First-principles data

Cr at the Σ5 (210)[001] symmetric tilt grain boundary in bcc Mo, substituting on the most open Mo site, one solute atom per 0.89 nm²; r2SCAN (remark: this method missed its lab check); solute binding energy relative to a substitutional site in bulk Mo, negative if bound 0.01 eV